Within DFT-r2SCAN, an In atom (bonded to 6 O; 3.80 Å from the defect) at an O vacancy holding one H (charge -1; as H on metal; the missing O was bonded to 2 Ga and 1 Zn; nearest metals Zn at 1.7 Å, Ga at 1.7 Å, Ga at 2.9 Å, Ga at 3.5 Å and In at 3.8 Å) in amorphous InGaZnO4 of low density (4.75 g/cm³) (remark: such values missed their lab check, which had only other elements; a learned potential made the glass; metals trap two of the electrons, and in HSE06 such forms are almost never as stable as charge +1) is found to have a quadrupole coupling C_Q of ¹¹⁵In of 109 MHz and a field-gradient asymmetry η of 0.27.